Computed values

When a Zn–Mn defect pair (Zn_Ga–Mn_Ga) in wurtzite GaN (charge -1, spin 2, about Cs symmetry, nucleus: Zn with 4 N at 2.02 to 2.09 Å, part of the defect, 3.11 Å from the atom with the most spin) is calculated with DFT-HSE06 (remark: the isotropic part lacks core polarization), the isotropic ⁶⁷Zn hyperfine coupling a is 2.48 MHz and the axial ⁶⁷Zn hyperfine coupling b (A∥ = a + 2b) is -0.13 MHz.

We ran HSE06 on r2SCAN+rVV10 geometries on tetragonal-phase ZrO2 with space group P42/nmc (epitaxially strained to the (101) plane of the polar phase at 0% biaxial strain, in its own lowest-energy orientation) (remark: the same calculation in r2SCAN+rVV10 missed its lab check) and found that its energy relative to the polar Pca21 film is 32.4 meV per formula unit.

We ran DFT-r2SCAN on a vacancy–W defect pair (Vac_O–W_Hf) in ordered Hf0.5Zr0.5O2 in Pc (polar orthorhombic polymorph, (001) planes occupied alternately by hafnium and zirconium, defect of net charge +2 at the oxygen position 2.13 to 2.25 Å from 2 Hf and 2.13 to 2.26 Å from 2 Zr) (remark: such values missed their lab check, which had only other elements; the ground state's spin is unsure; the frozen core may make Hf's shifts 10 to 20% too large) and found that its initial-state Hf 4f binding-energy shift from the perfect crystal (one atom 3.0 Å from the defect's centre) is 0.03 eV.

When a C–Mg defect pair (C_i–Mg_Si) in 4H-SiC in P6_3mc (at the k site of the Si sublattice, magnetization 1 μB (charge state +1) and 0 μB (charge state 0), metastable geometry in charge state 0) is calculated with HSE06 + one-dimensional multiphonon theory (remark: it has rearranged away from the named sites; other routes probably dominate; such values missed their lab check badly, and real capture can be far faster), the direct multiphonon capture cross-section at 300 K (electron capture at charge +1) is 5.6e-21 cm², the direct multiphonon capture cross-section at 150 K (electron capture at charge +1) is 5e-21 cm², the direct multiphonon capture cross-section at 450 K (electron capture at charge +1) is 1.1e-20 cm², the direct multiphonon capture coefficient at 300 K (electron capture at charge +1) is 1.1e-13 cm³/s and the activation energy of the capture cross-section near 300 K (electron capture at charge +1) is 0.03 eV.

We ran DFT-r2SCAN on a Ga atom (bonded to 4 O at 1.80 to 1.87 Å) in amorphous In-Ga-Zn oxide (In:Ga:Zn = 10:1:1) (defect-free, quenched sample 6) (remark: such values missed their lab check; a learned potential made the glass) and found that its quadrupole coupling C_Q of ⁷¹Ga is 15.4 MHz and its field-gradient asymmetry η is 0.31.

When the aqueous reaction Si(OH)F2-NHSiH3 + HF + HCl (Si–N cleavage, silicon nitride cluster model) (3 extra explicit H2O, [preassociated etchant] = 1 M, associative mechanism) is calculated with B3LYP-D4/C-PCM (remark: this method missed its lab check; ωB97M-V's Si-N barriers are far below those from measured etch rates), the Gibbs energy rise at 25 °C (between the two points that set ωB97M-V's barrier) is 46.1 kJ/mol.

When the etch step (*N)2HfF2 + HF(g) → (*N)HfF3 + *NH (HF breaking the Hf-N back bond; once the site has reacted with 1 HF; Hf in place of the reacting Si atom; the site also has a dative bond to *NH; the site also has a dative bond to *NH2) on β-Si3N4(0001) with surface group densities of 6.0 nm⁻² for NH2 and 6.0 nm⁻² for NH (A_cell = 1.50 nm²) is calculated with HSE06-D3(BJ)//r2SCAN+rVV10 (remark: not checked against measurements; other bonds change too), the reaction energy (from the separated reactants to the product, at the best site found) is -1.35 eV.

We ran r2SCAN+rVV10 on rev-vdW-DF2 geometries on an ordered monolayer of the alcohol C18H38O (R-OH → RO* + H*, R = octadecyl, H* on a surface anion) on bare rutile SnO2(110) (2.33 molecules per nm², 1 per cell) (remark: this kind of calculation missed its lab check; sensitive to the slab's thickness; such changes were mostly too negative) and found that its change in work function on coating (the step in the vacuum level, with no band bending) is -1.27 eV.

When a Ti–Be defect pair (Ti_Ga–Be_Ga) in beta-Ga2O3 in C2/m (charge +1, spin 1/2, on the Ga site with 4 O at a mean 1.84 Å and the Ga site with 6 O at a mean 2.00 Å, about Cs symmetry, nucleus: Ga with 4 O at 1.83 to 1.88 Å, 3.35 Å from the atom with the most spin, mean of 2 alike) is calculated with DFT-HSE06, the quadrupole coupling eQVzz/h of ⁶⁹Ga is 20.7 MHz, the field-gradient asymmetry η is 0.30 and the net spin on the atom (in its Voronoi cell) is 0.000 electrons.

We ran optB86b-vdW on r2SCAN geometries on a substitutional Cd atom in Ta in Im-3m (remark: not checked against measurements) and found that its solution energy (against bulk Cd) is 0.82 eV.

When a vacancy of O next to a vacancy of O in HfSiO4 in I41/amd (charge -2) is calculated with DFT-r2SCAN (remark: such values missed their lab check; the frozen core may make Si's shifts 10 to 20% too large), the initial-state Si 2p binding-energy shift from the perfect crystal (one atom 2.0 Å from the defect's centre, the lower in value of 2 sorts there) is -1.36 eV and the initial-state Si 2p binding-energy shift from the perfect crystal (one atom 2.0 Å from the defect's centre, the higher in value of 2 sorts there) is -1.24 eV.

When a Cl–Cl defect pair (Cl_O–Cl_O) in cuprite (Cu2O) (charge -2, atom: Cl with 6 Cu at 2.35 to 2.88 Å and 1 O at 2.86 Å, part of the defect) is calculated with r2SCAN ΔSCF (remark: such values missed their lab check, which had only other elements), the core-level Cl 2p binding-energy shift (relative to Cl on O's site at charge +1) is -4.38 eV, the initial-state part of the Cl 2p shift (relative to Cl on O's site at charge +1) is -4.34 eV and the final-state (screening) part of the Cl 2p shift (relative to Cl on O's site at charge +1) is -0.04 eV.